Calculated properties

Q: What does harmonic transition-state theory on r2SCAN+rVV10//rev-vdW-DF2 give for the HCl* to Cl* + H* step over Si-terminated CoSi$_{2}$(111) pre-covered by N at 5.4 per nm² (periodic surface cell of 1.12 square nanometres) (remark: the same calculation in rev-vdW-DF2 missed its lab check on clean surfaces' barriers; the surface itself rearranges; counts from the reactant's rearranged layer; may include a further rebuilding of the surface; the layer is metastable)?
A: The log10(reaction probability per collision from the gas) at 300 °C, site blocking by the layer ignored is -0.9.

Task: estimate the harmonic transition-state theory on r2SCAN+rVV10//rev-vdW-DF2 result for CH$_{3}$CH$_{2}$OH(ad) → CH$_{2}$CH$_{2}$OH(ad) + H(ad) on EtCp/Ir(111) (EtCp precoverage 1.9 × 10¹⁴ cm⁻²) (periodic surface cell of 1.61 square nanometres) (remark: the same calculation in rev-vdW-DF2 missed its lab check on clean surfaces' barriers; any barrier to entering the layer is left out).
Answer: log10(reaction probability per collision from the gas) at 300 °C, site blocking by the layer ignored -3.7

Task: estimate the r2SCAN ΔSCF result for Mg on Hf's site next to Nb on Hf's site in monoclinic HfO2 (P21/c) (charge -1, atom: Nb with 7 O at 1.87 to 2.27 Å, part of the defect) (remark: such values missed their lab check, which had only other elements).
Answer: Nb 3d binding energy minus that of niobium substituting for hafnium in charge state +1 -0.60 eV, Nb 3d initial-state CLS vs. Nb_Hf (q = +1) -0.65 eV and core-hole screening contribution to the Nb 3d binding-energy shift with respect to substitutional Nb_Hf with charge +1 0.05 eV

Q: What does HSE06 ΔSCF on r2SCAN+rVV10 geometries give for a C atom (bonded to 3 H and C; C-C 1.53 Å) of intact adsorbed acetylacetone (enol) on hydroxylated (0001) slab of wurtzite ZnO (bridging OH: 5.6 nm⁻²) (adsorbed at an areal density of 0.92/nm²) (remark: the slab has an unscreened polarization field; the slab's own field lowers the top's lines by roughly 0.2 eV against the substrate's; at best metastable, as a reacted form is lower; a bond of the surface opens)?
A: The BE(C 1s) relative to E$_{vac}$ of the surface prior to adsorption (single-line experimental calibration) is 288.08 eV.

Task: estimate the HISS result for a platinum atom occupying a zirconium lattice site (PtZr) in monoclinic zirconium oxide (total magnetic moment 1 μB for q = +1 and 0 μB for q = 0) (remark: this method missed its lab check).
Answer: donor level (0/+) above E$_{v}$ 1.29 eV and donor ionization energy (0/+) 4.85 eV

Task: estimate the LAK on r2SCAN geometries result for a Ga atom (bonded to 4 O; 3.58 Å from the defect) at an O vacancy (charge 0; the missing O was bonded to 2 Ga and 1 Zn; nearest metals Ga at 1.5 Å, Ga at 1.7 Å, Ga at 3.5 Å, Ga at 3.6 Å and Zn at 3.6 Å) in amorphous Ga-Zn oxide (Ga:Zn = 1:1) (remark: such values missed their lab check; a learned potential made the glass; includes a lasting rearrangement of the glass).
Answer: C_Q(⁷¹Ga) 9.5 MHz

Task: estimate the HSE result for an O vacancy with added N near the interface of HfO2/SiO2 on Si0.75Ge0.25(001) strained to Si (a-SiO$_{2}$ region, distance d = 0.1 Å from interface 1, SiO$_{2}$ on the top Si$_{0.75}$Ge$_{0.25}$(001) face) (remark: one site in one model).
Answer: total spin magnetic moment (q = 0) 1 Bohr magnetons, d$_{min}$ of the N atom (bond to Si, q = 0) 1.619 Å, atomic charge of N in the intrinsic atomic orbital basis, charge state 0 -1.09 e and max. Hirshfeld spin per atom (N, q = 0) 0.15 Bohr magnetons

Task: estimate the rev-vdW-DF2 result for Cu(Me-amd) adsorbed on Al/Cu-terminated η2-CuAl(001) (axes b < c < a) (Me-amd: N,N'-dimethylacetamidinate) (remark: this method missed its lab check).
Answer: chemisorption or physisorption energy (negative if bound) -4.51 eV and reaction energy to form it from solid copper and gaseous CH$_{4}$, NH$_{3}$ and H$_{2}$ 3.00 eV

Q: What does r²SCAN give for an ordered alloy with Y on 1 of 4 Al sites in AlN (P63mc) (wurtzite structure, neutral Al3YN4 cell of symmetry P3m1, Y fills whole (0001) planes, in shear on (10-10) along [-12-10], other stresses relaxed) (remark: the cell distorts with no load, and only one orientation of that was followed; a plane has slipped, so the cell is no longer wurtzite)?
A: The elastic strain energy per atom at a shear strain of 1.4% is 0.8 meV atom⁻¹, the elastic strain energy per atom at a shear strain of 3.5% is 5.0 meV atom⁻¹, the elastic strain energy per atom at a shear strain of 7% is 19.7 meV atom⁻¹, the elastic strain energy per atom at a shear strain of 10.5% is 42.9 meV atom⁻¹, the elastic strain energy per atom at a shear strain of 14% is 73.1 meV atom⁻¹ and the elastic strain energy per atom at a shear strain of 17.5% is 108.3 meV atom⁻¹.

Task: estimate the r2SCAN + transition-state theory result for interstitial H in amorphous In-Zn-O with an In/Zn atomic ratio of 1/5 (sample #2, 150 atoms) (remark: a learned potential made the glass; the activation energy is too high, to judge by measurements).
Answer: log10 of the diffusion pre-exponential factor D$_{0}$ in cm²/s, charge state +1, 100 to 400 °C -1.2

Task: estimate the rev-vdW-DF2 result for an ordered monolayer of the amine C10H6F17N (R-NH2 → RNH2*, R = 1H,1H,2H,2H-perfluorodecyl) on clean Ru(0001) (remark: this kind of calculation missed its lab check).
Answer: molecular areal density of lowest energy per molecule (candidates 2.27, 2.65 and 3.17) 2.65 molecules/nm²

Q: What does PBEsol + Landauer transport give for N at the Σ9 (114)[1$\bar{1}$0] symmetric tilt grain boundary in fcc Cu (interstitial segregant, 0.92 atoms/nm² of boundary) (remark: the same calculation in r2SCAN missed its lab check on pure metals' clean boundaries; a lower structure may exist; may not be converged)?
A: The change in specific resistance relative to the clean grain boundary is 0.133 fΩ m², the areal resistance is 0.251 fΩ m², the mean electron reflection probability is 22.2 % and the ballistic Landauer conductance per unit area is 0.8840 ×10¹⁵ S/m².

Task: estimate the r2SCAN+rVV10//rev-vdW-DF2 result for SiHCl$_{3}$* → SiCl$_{3}$* + H* on δ-Ni$_{2}$Si(100) (b < a < c), Ni-terminated, 13.4 Si nm⁻² precoverage (periodic surface cell of 1.05 square nanometres) (remark: the same calculation in rev-vdW-DF2 missed its lab check on clean surfaces' barriers; the surface itself rearranges).
Answer: transition-state energy relative to the adsorbed reactant 0.52 eV, reverse activation energy relative to the separately adsorbed products 2.32 eV and transition-state energy referenced to the vapour-phase reactant 0.04 eV

Q: What does r²SCAN give for a freestanding 0.47 nm thick membrane with (110) surface orientation, made of TaC (tantalum monocarbide) (#225) (3-atomic-layer film with current flowing along [1$\bar{1}$0] at 300 K) (remark: not checked against measurements; magnetic here, unlike the bulk, perhaps spuriously)?
A: The ballistic conductance per unit width for a Fermi level shift of -0.2 eV is 6.34 G₀/nm, the ballistic conductance per unit width for a Fermi level shift of -0.1 eV is 6.16 G₀/nm, the ballistic conductance per unit width for a Fermi level shift of +0.1 eV is 5.09 G₀/nm and the ballistic conductance per unit width for a Fermi level shift of +0.2 eV is 5.09 G₀/nm.

Task: estimate the PBEsol on HSE06 geometries result for a chromium atom occupying a magnesium lattice site (CrMg) in periclase (magnesia) (charge +2, spin 1, about C2h symmetry, nucleus: O with 6 Mg at 2.09 to 2.12 Å, 3.62 Å from the atom with the most spin, mean of 4 alike).
Answer: isotropic hyperfine interaction with the oxygen-17 nucleus -0.34 MHz, A$_{dip}$(¹⁷O) (A∥ = A$_{iso}$ + 2A_dip) -0.19 MHz, eQV_zz/h at the ¹⁷O nucleus -0.15 MHz and Voronoi atomic spin population ρ -0.002 electrons

Q: What does HISS + one-dimensional multiphonon theory with HSE06 coupling give for a tantalum interstitial (Ta$_\text{i}$) in wurtzite gallium(III) nitride (M$_{tot}$ = 1 μ_B at q = +2, M$_{tot}$ = 0 μ_B at q = +1, metastable state at q = +2) (remark: the same atoms are lower as another defect; such values missed their lab check badly, and real capture can be far faster)?
A: The electron capture cross-section σ$_{n}$ at 300 K via direct multiphonon emission, defect charge q = +2 before capture is 5.9e-17 cm².

Task: estimate the DD-r2SCAN + one-dimensional multiphonon theory with HSE06 coupling result for a hydrogen interstitial paired with a fluorine atom occupying an oxygen lattice site (H$_\text{i}$–F$_\text{O}$) in quartz (silicon dioxide) (#154) (total magnetic moment 1 μB for q = +1 and 0 μB for q = 0) (remark: one charge is never the lowest (negative U); one vibration describes it poorly; from an extrapolated curve; other routes probably dominate; such values missed their lab check badly, and real capture can be far faster).
Answer: direct MPE hole capture cross section at 300 K (initial charge 0) 3.1e-16 cm²

Task: estimate the r2SCAN+rVV10 result for an O atom (in HO3Ru; bonded to Ru) of reacted RuO4 (split into GeHO3Ru (with GeH from the slab, on Ge) and O (on Ge)) on Ge(100)-(2×1), with one H on each dimer atom (coverage 0.78 per nm²) (remark: other products may be lower).
Answer: O-Ru bond distance 1.66 Å and z − z(top heavy atom of the adsorbate-free surface) 0.3 Å

Q: What does HSE06 ΔSCF on r2SCAN geometries give for a tantalum atom occupying a hafnium lattice site paired with an aluminum atom occupying a zirconium lattice site (TaHf–AlZr) in ordered Hf$_{0.5}$Zr$_{0.5}$O$_{2}$ (#7) (polar orthorhombic phase, Hf and Zr in alternate (001) planes, charge 0, atom: O with 1 Ta at 1.94 Å, 1 Zr at 2.06 Å and 1 Hf at 2.17 Å, 1.9 Å from the defect) (remark: such values missed their lab check)?
A: The O 1s core-level shift relative to the same site in the perfect crystal is -0.17 eV and the O 1s core-level binding energy shift relative to the average over O sites in the perfect crystal is 0.06 eV.

Q: What does harmonic transition-state theory on rev-vdW-DF2 give for the reaction RhF6* + Al* → RhF5* + AlF* on Rh(111) precovered with 11.9 Al per nm² (1.01 nm² cell) (remark: this method missed its lab check on clean surfaces' barriers; it may split as it lands; the surface itself rearranges; the layer rearranges into a higher form than its reference, and a lower one may exist; the search may have missed a lower arrangement of the layer; the saddle is mainly another motion than the bond's breaking; may be too fast, as any rise to the separated fragments isn't counted; further bonds break past the saddle)?
A: The log10 of the forward rate constant in s⁻¹ at 200 °C, per site at unit coverages is 9.1, the log10 of the forward rate constant in s⁻¹ at 300 °C, per site at unit coverages is 9.7 and the log10 of the forward rate constant in s⁻¹ at 400 °C, per site at unit coverages is 10.1.

Task: estimate the HSE result for a carbon atom occupying a magnesium lattice site (CMg) in ordered Mg$_{0.75}$Cd$_{0.25}$Te (#215) (atomically ordered alloy).
Answer: shortest C–Te bond length, q = +2 2.25 Å, magnitude of the C displacement from its lattice site for defect charge +2 0.06 Å, shortest C–Te bond length, q = -1 2.15 Å, magnitude of the C displacement from its lattice site for defect charge -1 1.83 Å, shortest C–Mg bond length, q = -2 2.18 Å and magnitude of the C displacement from its lattice site for defect charge -2 2.13 Å

Q: What does HISS give for V_Ge near the SiO$_{2}$/Si$_{0.75}$Ge$_{0.25}$(110) interface with Si$_{0.75}$Ge$_{0.25}$ coherently strained to Si (2.8-Å depth into Si$_{0.75}$Ge$_{0.25}$ relative to interface 1, bonded to 4 Si atoms) (remark: one site in one model; the defect moves or rebonds away from this site; its rebonding leaves an atom further out short of a bond; not converged with the cell's size; the same calculation in HSE06 missed its lab check)?
A: The trap energy E$_{T}$ − E$_{V}$ for the -1/-3 transition, with respect to the Si$_{0.75}$Ge$_{0.25}$ valence band is 1.09 eV.

Task: estimate the r²SCAN result for a scandium atom occupying a tantalum lattice site (ScTa) in N3 Ta4 (#139) (ordered-vacancy NaCl-type structure, most stable of the symmetry-inequivalent sites) (remark: not checked against measurements; the ideal crystal is unstable in this method).
Answer: dissolution energy of Sc with elemental bulk Sc and Ta as reference states -2.04 eV

Q: What does HISS give for a Si dangling bond (backed by three C) with As in place of the Si near the interface of SiO2 on the polar faces of 4H-SiC (0.8 Å into the 4H-SiC from interface 1, the Si face, (0001), of 4H-SiC against SiO2) (remark: one site in one model; the same calculation in HSE06 missed its lab check)?
A: The +1/0 CTL referenced to the 4H-SiC VBM is 0.69 eV.

Q: What does PBE0-D3(BJ)//ωB97X-D3(BJ) give for the gas-phase dissociative electron attachment e⁻ + VHEt3 → VEt3⁻ (rearranged) + H (remark: not checked against measurements)?
A: The thermochemical threshold at 0 K is 1.25 eV.

Task: estimate the r²SCAN result for polar o-Hf$_{0.75}$Zr$_{0.25}$O$_{2}$ with 6.25% of the cations replaced by Ti (stress-free, single Hf$_{23}$Zr$_{7}$Ti$_{2}$O$_{64}$ special quasirandom structure, collective polarization reversal through the Pbcm intermediate with oxygen crossing the cation planes) (remark: not checked against measurements).
Answer: ferroelectric switching energy barrier 157.4 meV per formula unit, ΔE between final and initial polarization states, E$_{final}$ − E$_{initial}$, with dopants kept on their original sites -0.3 meV per formula unit and ½ΔP on switching, c-axis component 70.5 μC/cm2

Q: What does r2SCAN on r2SCAN+rVV10 geometries give for a C atom (in C12H33HfN4; bonded to 3 H and N; one of 4 alike) of reacted Hf(NEtMe)4 (turned into C12H33HfN4 (with H from the slab, on Ga and O)) on amorphous InGaZnO$_{4}$ surface with OH at an areal density of 6.9 nm⁻² (adsorbed at an areal density of 0.43/nm²) (remark: one small patch, and a learned potential made the glass; the surface is metastable, as it has a lower form; other products may be lower)?
A: The Bader atomic charge q(C) in the electronic ground state is 0.42 e, the QTAIM charge of C in the presence of the core hole, including the hole's charge is -0.74 e, the screening electrons gained by the adsorbate with the core hole (Bader count, which overstates charge transfer) is 0.13 and the spread of the C 1s initial-state shifts across like atoms (highest minus lowest) is 0.23 eV.

Q: What does PBEsol on HSE06 geometries give for an N dangling bond (backed by three Ga) with O in place of the N (charge 0; 1.2 Å into the GaN from the interface at the N face (000-1) of GaN; nearest its centre are O at 0.0 Å, Ga at 1.9 Å and Ga at 1.9 Å) in a stack of Al$_{2}$SiO$_{5}$/GaN(0001) (remark: atoms' shifts narrowly missed their lab check; one small model of the interface)?
A: The initial-state contribution to the defect-induced O 1s binding-energy shift of an atom 3.5 Å from the defect's center is -0.09 eV and the initial-state contribution to the defect-induced Al 2p binding-energy shift of an atom 3.6 Å from the defect's center is -0.04 eV.

Q: What does PBEsol on HSE06 geometries give for an yttrium atom occupying a germanium lattice site paired with a nitrogen atom occupying an oxygen lattice site (YGe–NO) in hexagonal germanium oxide (charge +1, spin 1/2, about C1 symmetry, nucleus: Ge with 3 O at 1.73 to 1.79 Å and 1 N at 1.89 Å, part of the defect, 1.89 Å from the atom with the most spin) (remark: a lower, rearranged state exists)?
A: The C$_{Q}$(⁷³Ge) is 26.8 MHz and the Voronoi atomic spin population ρ is 0.004 electrons.

Task: estimate the binary-encounter-Bethe (BEB) theory on G0W0 levels//ωB97X-D3(BJ) result for gaseous ReO2F (name: fluorodioxorhenium) (remark: not checked against measurements).
Answer: electron-impact ionisation rate coefficient for Maxwellian electrons at kT = 2 eV 1.3e-16 m³/s, electron-impact ionisation rate coefficient for Maxwellian electrons at kT = 3 eV 1.2e-15 m³/s, electron-impact ionisation rate coefficient for Maxwellian electrons at kT = 5 eV 8.6e-15 m³/s and electron-impact ionisation rate coefficient for Maxwellian electrons at kT = 10 eV 5e-14 m³/s

Q: What does HSE06 on r2SCAN geometries give for crystalline germanium (Fd-3m) doped to 1.4×10²¹ cm⁻³ with substitutional magnesium (3.12 atomic percent) (periodically repeated neutral dopants, lattice constants fixed at the undoped r2SCAN values, no SOC, L-point conduction band edge) (remark: this method missed its lab check; the band edge that is followed isn't the host's outermost in this method)?
A: The theoretical Δ(E$_{C}$ − E$_{V}$) on doping for the host-like band edges is -0.241 eV.

Task: estimate the LAK with a full core hole on r2SCAN geometries result for an O atom (neighbours Ga at 1.82 Å (which has 4 O), Zn at 1.97 Å (4 O), In at 2.05 Å (5 O)) in amorphous 1:2:1 indium-gallium-zinc oxide (quenched sample no. 6, free of defects, convolved with a 1 eV broadening function, energies calibrated on the observed peak of ZnO) (remark: not checked against measurements; a learned potential made the glass).
Answer: O K-edge σ$_{abs}$ at peak 1 of 2 1.10 Mb and cross section at the 2nd of 2 maxima in the O K-edge NEXAFS 0.65 Mb